Simulation summary

1. CdTe in F-43m, No. 216, under uniaxial compression along [100], all other stress components relaxed: r2SCAN distance between the Cd-Te neighbours that the load stretches most (at 0% compressive strain) 2.838 Å, distance between the Cd-Te neighbours that the load stretches most (at 0.8% compressive strain) 2.836 Å, distance between the Cd-Te neighbours that the load stretches most (at 2% compressive strain) 2.834 Å, distance between the Cd-Te neighbours that the load stretches most (at 4% compressive strain) 2.832 Å, distance between the Cd-Te neighbours that the load stretches most (at 6% compressive strain) 2.831 Å, distance between the Cd-Te neighbours that the load stretches most (at 8% compressive strain) 2.830 Å